Computed values

SiHCl(a) → SiH(a) + Cl(a) on the Si-terminated (112) face of the tetragonal polymorph of MoSi<sub>2</sub> by optB88-vdW//rev-vdW-DF2 (remark: not checked against measurements; the surface itself rearranges) -> reaction energy at infinite separation of the adsorbed species -0.25 eV
adsorbate-free Si(001)-(2×1), reaction H2O(g) → OH* + H* (dissociative adsorption) at neighbouring atoms of two dimers in one row (bare Si and bare Si), 2.36 nm² simulation cell by RPBE//r²SCAN+rVV10 (remark: not checked against measurements; the path was followed in a higher electronic state) -> energy of the product relative to the separated reactants -1.81 eV
the reaction MoOI* → MoI* + O* on Mo(321) by r²SCAN+rVV10//rev-vdW-DF2 (remark: this method puts whole depositions too far uphill) -> reaction energy at infinite separation of the adsorbed species 0.07 eV
elementary step SiHN(C(CH<sub>3</sub>)(NCH<sub>3</sub>))(CH<sub>3</sub>)* → SiN(C(CH<sub>3</sub>)(NCH<sub>3</sub>))(CH<sub>3</sub>)* + H* on NiSi(111) with mixed Ni/Si termination by RPBE//rev-vdW-DF2 (remark: not checked against measurements; the surface itself rearranges) -> reaction energy at infinite separation of the adsorbed species -1.15 eV
SiOCH, modeled as methylated amorphous SiO<sub>2</sub> with 2.8 Si-CH<sub>3</sub> and 1.4 OH per nm², reaction RuCpEt(CO)2 → Ru(C5H5)Et(CO)* + CO (RuCpEt(CO)2 = dicarbonyl(cyclopentadienyl)(ethyl)ruthenium) at a full inhibitor layer of (dimethylamino)trimethylsilane (bound by SiMe3(NMe2) + H* → SiC3H9* + C2H7N; 0.7 per nm²), 1.45 nm² periodic slab model by HSE06-D3(BJ)//r²SCAN+rVV10 (remark: not checked against measurements; one patch of a glass that a learned potential made; the separated products may be too high; the slab may have a lower form) -> reaction energy including product desorption, relative to the separated reactants 1.63 eV
surface reaction AlH(CH<sub>3</sub>)<sub>2</sub>(ads) + ScI<sub>3</sub>(ads) → AlH(CH<sub>3</sub>)<sub>2</sub>I(ads) + ScI<sub>2</sub>(ads) on Al/Sc-terminated Al<sub>3</sub>Sc(111) by rev-vdW-DF2 (remark: this method puts whole depositions too far uphill) -> reaction energy at infinite separation of the adsorbed species 0.94 eV
CHCH(O)CHC* → CCHCH(C)O* + H* on Ru(0001) by optB88-vdW//rev-vdW-DF2 (remark: not checked against measurements) -> reaction energy at infinite separation of the adsorbed species -0.22 eV
SiCl<sub>3</sub>* → SiCl<sub>2</sub>* + Cl* on Rh(211) by optB88-vdW//rev-vdW-DF2 (remark: not checked against measurements) -> reaction energy at infinite separation of the adsorbed species -1.04 eV
clean tungsten (110) surface, reaction thiophene → C4H3S* + H* (by C-H scission), 1.13 nm² periodic slab model by optB88-vdW//r²SCAN+rVV10 (remark: not checked against measurements) -> final-state energy with products adsorbed, relative to reactants at infinite separation -2.64 eV
CCHCHO* → CHCHC* + O* on Ir(111) by optB88-vdW//rev-vdW-DF2 (remark: not checked against measurements) -> reaction energy at infinite separation of the adsorbed species 0.34 eV
otherwise clean Si<sub>0.5</sub>Ge<sub>0.5</sub>(001)-(2×1) strained to the Si lattice constant (−2.0%), reaction PH2* → PH* + H* (decomposition of an adsorbed fragment; the group's H moves to a surface Si atom that is two bonds from its site, and its P atom bonds to a surface Ge atom that is two bonds from its site) at the two atoms of one dimer (Si-PH2 and Si-H), 2.36 nm² simulation cell by HSE06-D3(BJ)//r²SCAN+rVV10 (remark: not checked against measurements; a state with two lone dangling bonds may have a lower, spin-polarized form; one random arrangement of the alloy; the reference surface relaxed to a lower form) -> net energy change on reaction, ΔE 0.24 eV
reaction Ti(N(CH3)2)3* → Ti(N(CH3)2)2* + N(CH3)2* on Si-terminated C54-TiSi2(111) by rev-vdW-DF2 (remark: this method puts whole depositions too far uphill) -> reaction energy at infinite separation of the adsorbed species -0.34 eV
amorphous Al2O3 with 7.2 OH per nm², carrying the product of Ru(dmbd)(CO)3 → Ru(dmbd)(CO)2* + CO, reaction Ru(dmbd)(CO)2* + H2 → RuH(CO)2(dmbd·H)*, 1.11 nm² cell by HSE06-D3(BJ)//r²SCAN+rVV10 (remark: not checked against measurements; one patch of a glass that a learned potential made; the slab has a lower form) -> final-state energy with products adsorbed, relative to reactants at infinite separation -0.35 eV
reaction Co(acac)3* → Co(CH3C(O)CHC(CH2)O)(acac)2* + H* on Al/Co-terminated CoAl(110), acac: acetylacetonate by optB88-vdW//rev-vdW-DF2 (remark: this method puts whole depositions too far uphill; close to its periodic image, so may depend on the cell's size) -> reaction energy at infinite separation of the adsorbed species -1.11 eV
reaction Ru(cyclo[CCHCHCHCH])* → Ru* + cyclo[CCHCHCHCH]* on Ru/Si-terminated CsCl-type RuSi(110) by RPBE//rev-vdW-DF2 (remark: this method puts whole depositions too far uphill) -> reaction energy at infinite separation of the adsorbed species 1.38 eV
the reaction Ti(N(CH3)2)* + H* → Ti* + HN(CH3)2* on N/Ti-terminated TiN(100) by optB88-vdW//rev-vdW-DF2 (remark: this method puts whole depositions too far uphill) -> reaction energy at infinite separation of the adsorbed species 0.63 eV
the reaction CHCHCHCHC* + O* → CCHCHCHC* + OH* on Co(0001) by RPBE//rev-vdW-DF2 (remark: not checked against measurements) -> reaction energy at infinite separation of the adsorbed species -0.36 eV
a-TiO<sub>2</sub> with an OH site density of 4.1 sites/nm², reaction OH* + aniline → NHPh* + H2O, 1.46 nm² periodic slab model by optB88-vdW//r²SCAN+rVV10 (remark: not checked against measurements; one patch of a glass that a learned potential made) -> final-state energy with products adsorbed, relative to reactants at infinite separation -0.86 eV, reaction energy including product desorption, relative to the separated reactants -0.09 eV, reaction energy for desorption of the gaseous product 0.77 eV
CH<sub>2</sub>CH* dissociation to CH<sub>2</sub>C* + H* on the (110) face of the γ phase of TiAl, Al-terminated by optB88-vdW//rev-vdW-DF2 (remark: not checked against measurements) -> reaction energy at infinite separation of the adsorbed species -0.46 eV
hydroxylated m-ZrO<sub>2</sub>(-111) slab carrying 4.5 bridging OH per nm², reaction [C4H10O3P]H* + HfCl4 → [C4H10O3P]HfCl3* + HCl at a full inhibitor layer of butylphosphonic acid (bound by BuPO3H2 + OH* → PC4H10O3* + H2O; 4.5 per nm²), 1.33 nm² periodic slab model by r²SCAN+rVV10 (remark: not checked against measurements; a chelated product may be lower; the reference layer relaxed to a lower form) -> reaction energy including product desorption, relative to the separated reactants 0.43 eV
H scission step SiH<sub>3</sub>OC(CH<sub>3</sub>)(CHC(CH<sub>3</sub>)(O))* → SiH<sub>2</sub>OC(CH<sub>3</sub>)(CHC(CH<sub>3</sub>)(O))* + H* on the (111) facet of Cu by RPBE//rev-vdW-DF2 (remark: not checked against measurements; a lower, chelated state may have been missed) -> reaction energy at infinite separation of the adsorbed species -0.49 eV
hydrogenated amorphous silicon carbonitride (SiCN:H) with 39% H (modelled as Si36N22C28H54), reaction Si-H + HBr → Si-Br + H2 of one molecule with one Si-H bond, mean over 3 typical bonds by PBE0-D3(BJ) on r²SCAN+rVV10 geometries (remark: the same calculation in r2SCAN+rVV10 missed its lab check on reaction energies; the glass is a bond-switching model) -> E<sub>products</sub> − E<sub>reactants</sub> (free molecule and empty glass as reactants, byproduct removed to the gas phase) -0.81 eV
clean platinum (111) surface, reaction Mo(C6H6)2 → C12H11Mo* + H* (by C-H scission), 1.07 nm² periodic slab model by r²SCAN+rVV10 (remark: not checked against measurements; its electronic state is in doubt) -> reaction energy from the separated reactants to the adsorbed products, with the surface annealed -3.37 eV
the reaction Ni(CO)3* → Ni(CO)2* + CO* on Ni-terminated δ-Ni2Si(100) (axes b < a < c) by r²SCAN+rVV10//rev-vdW-DF2 (remark: this method puts whole depositions too far uphill) -> reaction energy at infinite separation of the adsorbed species -0.23 eV
otherwise H-terminated 4H-SiC(11-20), reaction Cl* + H* → HCl(g) (recombinative desorption) at two bonded surface atoms (Si-Cl and C-H), 1.07 nm² simulation cell by ωB97M-V//r²SCAN+rVV10 (remark: not checked against measurements) -> reaction energy to the separated products 4.15 eV
surface reaction HBr* + O* → OH* + Br* on the Si-terminated Mo<sub>3</sub>Si(110) surface by optB88-vdW//rev-vdW-DF2 (remark: not checked against measurements) -> reaction energy at infinite separation of the adsorbed species -1.02 eV
the reaction Co(CO)(NO)* → Co(NO)* + CO* on Co/Si-terminated CoSi(100) by RPBE//rev-vdW-DF2 (remark: this method puts whole depositions too far uphill) -> reaction energy at infinite separation of the adsorbed species 0.10 eV
the reaction CCCCC* → CCCC* + C* on Si-terminated tetragonal WSi2(112) by RPBE//rev-vdW-DF2 (remark: not checked against measurements; the surface itself rearranges) -> reaction energy at infinite separation of the adsorbed species 0.81 eV
Si<sub>28</sub>B<sub>6</sub>P<sub>4</sub>O<sub>75</sub> glass (a borophosphosilicate with Si, B and P in the atomic proportions 14:3:2), reaction P-O + HF → P-F + H-O of one molecule with one P-O bond, at one 1.57 Å bond picked for a low transition state and for a low product, with the attacked P bonded to 4 O, and the leaving O to 1 P and 1 Si at an angle of 151° to the bond by r²SCAN on r²SCAN+rVV10 geometries (remark: the same calculation in r2SCAN+rVV10 missed its lab check on reaction energies; the glass is a bond-switching model) -> ΔE<sub>rxn</sub> (vs. free molecule + empty glass, negative = favourable) -0.61 eV
the reaction C2H5* → CH3CH* + H* on Al/Ir-terminated IrAl(110) by rev-vdW-DF2 (remark: not checked against measurements) -> reaction energy at infinite separation of the adsorbed species -0.12 eV
Cl atom transfer from adsorbed SiHCl<sub>2</sub> to the Si-terminated CoSi<sub>2</sub>(111) surface, leaving SiHCl* by RPBE//rev-vdW-DF2 (remark: not checked against measurements) -> reaction energy at infinite separation of the adsorbed species 0.02 eV
the reaction MoH* + H* → Mo* + H2* on Mo/N-terminated β-Mo2N(001) by rev-vdW-DF2 (remark: this method puts whole depositions too far uphill) -> reaction energy at infinite separation of the adsorbed species 0.54 eV